DFT results

amorphous In-Zn mixed oxide with a molar In-to-Zn ratio of 2:1, O atom (of those within 4 Å) whose 1s level changes most at an O vacancy holding one H (charge +1)
functional: LAK ΔSCF on r2SCAN geometries
remark: not checked against measurements; a learned potential made the glass; without the cell's charged background, about 0.2 eV higher per unit of positive charge; some sites aren't minima in HSE06; some sites include a lasting rearrangement of the glass
average O 1s chemical shift from the mean oxygen binding energy in the defect-free film (24 sites): 0.18 eV
lowest of 24 site-resolved oxygen 1s binding-energy shifts, with the oxygen mean in the defect-free film taken as zero: -0.54 eV
O 1s core-level shift (CLS) from the mean O 1s BE of the defect-free film, maximum across 24 sites: 0.73 eV
O 1s core-level shift (CLS) averaged over the 6 sites with 3 In as bonded neighbours and referenced to the mean O binding energy in the defect-free film: -0.02 eV
ΔBE(O 1s) vs. the defect-free film's O mean, avg. of the 6 sites bonded to 3 In + 1 Zn: 0.37 eV
O 1s core-level shift (CLS) averaged over the 7 sites with 4 In as bonded neighbours and referenced to the mean O binding energy in the defect-free film: 0.35 eV

amorphous-phase InGaZnO₄, O atom (neighbours Ga at 1.87 Å (which has 5 O), In at 1.99 Å (5 O), In at 2.17 Å (6 O); 2.56 Å from the defect) at an O vacancy (charge +2; the missing O was bonded to 2 In and 2 Ga; nearest metals In at 2.2 Å, Ga at 2.3 Å, Ga at 2.4 Å, In at 2.7 Å and Ga at 3.3 Å)
functional: HSE06 ΔSCF on r2SCAN geometries
remark: not checked against measurements; a learned potential made the glass; without the cell's charged background, about 0.2 eV higher per unit of positive charge
O 1s chemical shift in binding energy, referenced to the average of all O sites in the defect-free film: -0.24 eV

monoclinic HfO2(001) between Ti3AlC(001) electrodes, O atom (bonded to 1 Ti at 1.99 Å and 2 Hf at 2.00 to 2.21 Å; 3.2 Å from the defect's centre; 1.9 Å into the monoclinic HfO2(001) from the electrode's outer plane) at C on O's site (1.5 Å outside the electrode's outer plane) in a stack
functional: LAK ΔSCF on r2SCAN geometries
remark: atoms' shifts narrowly missed their lab check; one small model of the interface; atoms move off their sites; the stack's own moments are left out; the shift's zero is unsure by a few tenths of an eV
oxygen 1s core-electron binding energy relative to its average between 3 and 5.5 Å from the metal in defect-free monoclinic HfO₂(001): -1.16 eV

amorphous-phase Ga₂O₃, O atom (neighbours Ga at 1.84 Å (which has 4 O), Ga at 1.89 Å (5 O), Ga at 1.97 Å (5 O); H at 2.25 Å; 2.24 Å from the defect) at interstitial H (charge -1; as H on metal; nearest metals Ga at 1.5 Å, Ga at 2.4 Å, Ga at 3.1 Å, Ga at 3.2 Å and Ga at 3.3 Å)
functional: r2SCAN ΔSCF
remark: not checked against measurements; a learned potential made the glass; usually not the lowest form at this charge; without the cell's charged background, about 0.2 eV higher per unit of positive charge
O 1s chemical shift in binding energy, referenced to the average of all O sites in the defect-free film: -0.62 eV

monoclinic HfO2(001) on amorphous SiO2, O atom (bonded to 3 Si at 1.73 to 1.89 Å; 5.3 Å from the defect's centre; 2.9 Å into the amorphous SiO2 from the interface) at an O vacancy (charge +2; 3.4 Å into the amorphous SiO2 from the interface) in a stack
functional: HSE06 ΔSCF
remark: atoms' shifts narrowly missed their lab check; one small model of the interface; atoms move off their sites; includes this model's interface dipole
E_B(O 1s) − mean E_B(O 1s, interior of defect-free monoclinic HfO₂): 4.37 eV